DFT results

Crystal  Space group  Theory  Phonon energy at which the cumulative resistivity at 77 K reaches 50% of its total [meV]
tetragonal CaZnGa<sub>3</sub>  I-4m2  DFT (r2SCAN)  9.8
SrPd2Al  Pmmn  DFT (r2SCAN)  10
hexagonal SmPtP  P-6m2  DFT (r2SCAN)  12
cubic LiRhIn<sub>2</sub>  Fm-3m  DFT (r2SCAN)  9.4
Pt5Se4  P21/c  DFT-PBEsol  11
orthorhombic CaLaSn<sub>2</sub>  Amm2  DFT (r2SCAN)  11
rhombohedral TiTaC<sub>2</sub>  R-3m  DFT (r2SCAN)  17
tetragonal NbRh<sub>3</sub>Ga<sub>2</sub>  P4/mmm  DFT (r2SCAN)  14
tetragonal SrAu<sub>4</sub>Cd<sub>2</sub>  I4/mmm  DFT (r2SCAN)  6.6
YPdSn  P-62m  PBEsol + spin-orbit coupling  11
cubic TaW  Fd-3m  PBEsol + spin-orbit coupling  18
hexagonal CaBi  P6<sub>3</sub>/mmc  DFT (r2SCAN)  5.9
SrLaRu2Ge2  P4mm  DFT (r2SCAN)  11
cubic NdTl<sub>3</sub>  Pm-3m  DFT (r2SCAN)  7.0
orthorhombic Ca<sub>2</sub>Cu<sub>2</sub>Ga  Immm  DFT (r2SCAN)  12
hexagonal Ti<sub>2</sub>P  P-62m  DFT (r2SCAN)  22